{"formula": "CsRh2As2", "sg": "I4/mmm", "case": "r2SCAN structure", "xc": "r2SCAN", "⟨vF⟩ [×10⁵ m/s]": 5.98}
{"formula": "Ba", "sg": "Fm-3m", "case": "r2SCAN structure", "xc": "r2SCAN", "remark": "the lattice has imaginary phonons at 295 K in one or more functionals", "⟨vF⟩ [×10⁵ m/s]": 3.08}
{"formula": "Zn7Ru9Sb8", "sg": "Fm-3m", "case": "r2SCAN-relaxed structure", "xc": "r2SCAN", "⟨vF⟩ [×10⁵ m/s]": 3.21}
{"formula": "Y2Ir3Si5", "sg": "Ibam", "case": "r2SCAN structure, axes c < a < b", "xc": "r2SCAN", "⟨vF⟩ [×10⁵ m/s]": 3.85}
{"formula": "AlAu2", "sg": "Pnma", "case": "after r2SCAN structural relaxation, unit cell with b < a < c", "xc": "r²SCAN+SOC", "⟨vF⟩ [×10⁵ m/s]": 10.4}
{"formula": "A15 AlMo3", "sg": "Pm-3n", "case": "r2SCAN-relaxed structure", "xc": "LAK", "⟨vF⟩ [×10⁵ m/s]": 5.17}
{"formula": "VHfSi", "sg": "P4/nmm", "case": "r2SCAN-relaxed structure", "xc": "PBEsol", "⟨vF⟩ [×10⁵ m/s]": 4.59}
{"formula": "YZn5", "sg": "P6/mmm", "case": "r2SCAN structure", "xc": "HSE06", "⟨vF⟩ [×10⁵ m/s]": 9.19}
{"formula": "Heusler InCu2Lu", "case": "r2SCAN-relaxed structure", "xc": "r2SCAN", "⟨vF⟩ [×10⁵ m/s]": 7.90}
{"formula": "Hg7K2", "sg": "P-3m1", "case": "r2SCAN-relaxed structure", "xc": "PBEsol", "⟨vF⟩ [×10⁵ m/s]": 7.74}
{"formula": "fcc Ag", "case": "r2SCAN-relaxed structure", "xc": "r2SCAN", "⟨vF⟩ [×10⁵ m/s]": 15.1}
{"formula": "PdLiH", "sg": "P4/mmm", "case": "r2SCAN-relaxed structure", "xc": "r2SCAN", "⟨vF⟩ [×10⁵ m/s]": 10.4}
{"formula": "Ca3AuN", "sg": "Pm-3m", "case": "r2SCAN structure", "xc": "LAK", "⟨vF⟩ [×10⁵ m/s]": 5.40}
{"formula": "CrB-type NiZr", "case": "DFT-r2SCAN optimised structure, a0 < c0 < b0", "xc": "LAK", "remark": "the lattice has imaginary phonons at 295 K in one or more functionals", "⟨vF⟩ [×10⁵ m/s]": 4.47}
{"formula": "SrNi12B6", "sg": "R-3m", "case": "r2SCAN structure", "xc": "LAK", "⟨vF⟩ [×10⁵ m/s]": 3.00}
{"formula": "Nb5Ba2O9", "sg": "P4/mmm", "case": "r2SCAN-relaxed structure", "xc": "LAK", "⟨vF⟩ [×10⁵ m/s]": 5.78}
{"formula": "Pd2Ca5", "sg": "C2/c", "case": "r2SCAN-optimized geometry with lattice parameters b < c < a", "xc": "HSE06", "⟨vF⟩ [×10⁵ m/s]": 5.23}
{"formula": "HP-SnPtLa", "case": "r2SCAN-relaxed structure", "xc": "HSE06", "⟨vF⟩ [×10⁵ m/s]": 4.71}
{"formula": "RhMgLa", "sg": "Pnma", "case": "after r2SCAN structural relaxation, unit cell with b < a < c", "xc": "HSE06", "⟨vF⟩ [×10⁵ m/s]": 4.15}
{"formula": "Heusler AlZrCu2", "case": "r2SCAN-relaxed structure", "xc": "HSE06", "⟨vF⟩ [×10⁵ m/s]": 8.68}
{"formula": "C15 Laves phase Pt2Ba", "case": "r2SCAN-relaxed structure", "xc": "PBEsol", "⟨vF⟩ [×10⁵ m/s]": 4.63}
{"formula": "Nb7BaO9", "sg": "P4/mmm", "case": "r2SCAN-relaxed structure", "xc": "r2SCAN", "⟨vF⟩ [×10⁵ m/s]": 4.80}
{"formula": "Sc3GaC", "sg": "Pm-3m", "case": "r2SCAN structure", "xc": "LAK", "remark": "its Fermi surface is small, so slight doping could change this greatly", "⟨vF⟩ [×10⁵ m/s]": 2.78}
{"formula": "Bi5MgLa3", "sg": "P63/mcm", "case": "r2SCAN-relaxed structure", "xc": "HSE06", "remark": "without dispersion, so weakly bound layers or chains may lie too far apart", "⟨vF⟩ [×10⁵ m/s]": 4.87}
{"formula": "Ru3Y2Ge5", "sg": "Ibam", "case": "r2SCAN cell and atomic positions, with b > a > c", "xc": "HSE06", "remark": "this method found a gap on its coarse mesh, which may be false", "⟨vF⟩ [×10⁵ m/s]": 4.62}
{"formula": "CaCu4In", "sg": "F-43m", "case": "r2SCAN structure", "xc": "HSE06", "⟨vF⟩ [×10⁵ m/s]": 7.39}
{"formula": "ZrNiP2", "sg": "P4/nmm", "case": "r2SCAN structure", "xc": "r²SCAN+SOC", "⟨vF⟩ [×10⁵ m/s]": 6.19}
{"formula": "AuBe5-type Cu5Lu", "case": "r2SCAN-relaxed structure", "xc": "HSE06", "⟨vF⟩ [×10⁵ m/s]": 5.70}
{"formula": "Sn2Na5", "sg": "R-3m", "case": "r2SCAN-relaxed structure", "xc": "PBEsol", "⟨vF⟩ [×10⁵ m/s]": 5.79}
{"formula": "TlLi2", "sg": "Cmcm", "case": "DFT-r2SCAN optimised structure, a0 < c0 < b0", "xc": "PBEsol", "⟨vF⟩ [×10⁵ m/s]": 9.06}
{"formula": "NbRhP", "sg": "Pnma", "case": "r2SCAN structure, axes b < a < c", "xc": "r²SCAN+SOC", "⟨vF⟩ [×10⁵ m/s]": 3.01}
{"formula": "Nb5B6", "sg": "Cmmm", "case": "DFT-r2SCAN optimised structure, a0 < c0 < b0", "xc": "LAK", "⟨vF⟩ [×10⁵ m/s]": 6.59}